With HISS, we obtain for an O vacancy with added H near the interface of amorphous HfO2 on amorphous InGaZn4O7 (1.8 Å into the amorphous HfO2 from interface 1) (remark: one site in one model; shallow levels aren't counted; the passivant doesn't stay bonded at the defect) a stable defect charge from VBM to CBM of amorphous InGaZn₄O₇ of 3 e. Calculations on oxygen vacancy near the a-Al₂O₃/a-InGaZn₄O₇ interface (0.7 Å into the amorphous Al2O3 from interface 1) with HSE06 (remark: one site in one model; shallow levels aren't counted; includes a wider rearrangement of the stack; a lower structure may be missing) yield a stable defect charge from VBM to CBM of amorphous InGaZn₄O₇ of 2 e.